Q: What does r2SCAN with HSE06's shift give for amorphous HfO$_{2}$/Ga$_{2}$O$_{3}$-doped SnO$_{2}$ (9.7 mol% HfO$_{2}$ and 7.5 mol% Ga$_{2}$O$_{3}$) (remark: a learned potential made the glass)?
A: The calculated optical gap E$_{opt}$ from Tauc extrapolation is 2.53 eV and the n(633 nm) is 2.075.